LDA run on SnGe3SSe3 [Pm] finished: volume = 22.5 Å³/atom
LDA run on LaCo2B2 [I4/mmm], -0.8% biaxial strain in the (001) plane finished: density of states within about 0.2 eV of the Fermi level = 0.453 states/eV per atom, energy relative to the unstrained cell = 1.758 meV/atom, mean in-plane stress, positive in tension = -2.821 GPa
PBE run on Hf2ZrNbO8 [Pmm2, orthorhombic] finished: volume = 11.2 Å³/atom
PBE0@PBE run on ZrPtS4 [P2/m, monoclinic], uniaxial strain ε = +1% along [001] finished: computed smallest direct gap = 2.182 eV